Computed values

Task: estimate the HSE06 on r2SCAN geometries result for an O atom (bonded to 1 In, 1 Ga and 1 Zn; 3.77 Å from the defect) at interstitial H (charge -1; as H on metal; nearest metals Zn at 1.8 Å, In at 2.0 Å, Ga at 2.8 Å, Ga at 3.1 Å and In at 3.2 Å) in amorphous InGaZnO4 (remark: such values missed their lab check; a learned potential made the glass; usually not the lowest form at this charge; the sign means little, as η is near 1).
Answer: NQCC C_Q for ¹⁷O -3.63 MHz